## amorphous In-Zn oxide (In:Zn = 1:3), In atom (bonded to 5 O; 3.75 Å from the defect) at an O vacancy (charge +2; the missing O was bonded to 1 In and 4 Zn; nearest metals Zn at 2.0 Å, Zn at 2.0 Å, In at 2.3 Å, Zn at 2.8 Å and Zn at 2.9 Å)
LAK on r2SCAN geometries results
remark: such values missed their lab check, which had only other elements; a learned potential made the glass
¹¹⁵In quadrupolar coupling constant C_Q: -175 MHz

## a-InGaZnO (In:Ga:Zn = 5:1:3), O atom (neighbours Ga at 1.86 Å (which has 4 O), Zn at 1.96 Å (4 O), In at 2.22 Å (6 O), In at 2.41 Å (6 O)), pristine, quenched model 4, 1 eV broadening, energies calibrated against the measured ZnO peak
LAK with a full core hole on r2SCAN geometries results
remark: such values missed their lab check; a learned potential made the glass
O K-edge absorption onset at a cross section of 0.25 Mb: 532.30 eV
centre of gravity of the oxygen K-edge X-ray absorption spectrum over 528–548 eV: 538.35 eV
location of the 1st of 2 maxima in the O K-edge absorption cross-section: 534.6 eV
O K-edge NEXAFS peak energy (2nd peak out of 2): 537.8 eV

## Si(001)-(2×1) with all other surface sites capped by H, reaction B2H6(g) → BH3* + BH3(g) (dissociative adsorption; one BH3 stays on the C atom) at the two atoms of one dimer (bare Si and bare C), 2.36 nm² surface cell
ωB97M-V//r2SCAN+rVV10 results
remark: not checked against measurements; other bonds change too
reaction energy ΔE, separated reactants → separated products: -0.76 eV

## aluminum nitride (AlN), native N interstitial (N(i)), charge +2, spin 1/2, about C1 symmetry, nucleus: Al with 4 N at 1.82 to 1.99 Å, 2.54 Å from the atom with the most spin
HSE06 results
remark: the isotropic part lacks core polarization
²⁷Al isotropic hyperfine coupling constant: 32.0 MHz
²⁷Al anisotropic hyperfine constant b (A∥ = a + 2b): 5.75 MHz

## (0001) surface of cobalt with all fcc hollow sites occupied by hydrogen atoms, butanethiol adsorbed, 0.84 nm² supercell
transition-state theory on rev-vdW-DF2//r2SCAN+rVV10 results
remark: not checked against measurements
molecular desorption activation energy from the local Arrhenius slope at 250 °C: 0.43 eV
decadic logarithm of the molecular desorption rate constant in s⁻¹ at 150 °C: 11.5
decadic logarithm of the molecular desorption rate constant in s⁻¹ at 250 °C: 12.5

## bare Si(100), with buckled dimers (p(2×2)), reaction PH2(tBu) → PH(tBu)* + H* (PH2(tBu) = (tert-butyl)phosphine), 1.18 nm² cell
r2SCAN+rVV10 results
P–Si separation at the saddle point for the bond that forms: 2.26 angstrom
H–Si separation at the saddle point for the bond that forms: 1.82 angstrom
d_TS(P–H) of the bond cleaved in the reaction: 1.76 angstrom
lower bound on the imaginary frequency of the transition state: 901 cm-1
zero-point energy correction to the transition-state energy relative to the separated reactants: -0.07 eV

## amorphous SiO2 surface with OH at an areal density of 4.1 nm⁻², intact adsorbed SiMe3(NEt2), adsorbate coverage of 0.69 per nm²
r2SCAN on r2SCAN+rVV10 geometries results
remark: one small patch, and a learned potential made the glass; the surface is metastable, as it has a lower form; at best metastable, as a reacted form is lower
change in vacuum level on adsorption (after minus before): -0.64 eV

## β-Si3N4(0001) covered with NH2 (6.0 nm⁻²) and NH (6.0 nm⁻²), band of the Si-Cl stretch of Cl bonded to Si (mixed with the torsion of NH2 bonded to Si; skeletal bend at Si bonded to two C, Cl and N; one mode per cell) at the reacting site after the step N-H* + SiMe3Cl → N-SiMe2Cl* + CH4, cell area 1.5 nm²
HSE06-D3(BJ) results
remark: not checked against measurements; the product may have lower forms; less sure, as it couples to atoms that were held
infrared band strength per cell for out-of-plane polarisation: 1.7 km/mol

## transition state of the gas-phase oxidative addition CoCp(CO) + CH4 → CoH(CH3)Cp(CO), singlet pathway
ωB97X-D3(BJ) results
magnitude of the imaginary wavenumber: 815 cm-1
Hirshfeld fragment charge (first reactant): 0.03 e

## gaseous Ru(acac)2(CO)2, name: bis(acetylacetonato)dicarbonylruthenium
binary-encounter-Bethe (BEB) theory on Hartree-Fock orbitals with an ωB97M-V threshold results
remark: not checked against measurements; Hartree-Fock's electronic state may differ from DFT's
total ionisation cross section σ_ion for 50 eV electrons: 33.1 Å²
total ionisation cross section σ_ion for 70 eV electrons: 36.5 Å²
total ionisation cross section σ_ion for 100 eV electrons: 36.7 Å²
total ionisation cross section σ_ion for 200 eV electrons: 30.6 Å²
total ionisation cross section σ_ion for 500 eV electrons: 18.7 Å²
total ionisation cross section σ_ion for 1000 eV electrons: 11.5 Å²

## the gas-phase dissociative ionization e⁻ + MoO2ClI → MoO2I + Cl⁺ + 2 e⁻
PBE0-D3(BJ)//ωB97X-D3(BJ) results
remark: not checked against measurements
thermodynamic threshold energy at 0 K: 17.20 eV

## bare Mo(110), bis(cyclopentadienyl)dihydridomolybdenum adsorbed on a full inhibitor layer of bis(dimethylamino)dimethylsilane (bound by SiMe2(NMe2)2 → SiC6H17N2* + ½ H2; 2.0 per nm²), 1.54 nm² cell
optB88-vdW//r2SCAN+rVV10 results
remark: not checked against measurements
ΔE_ads for the molecularly adsorbed state (negative = stable): -0.84 eV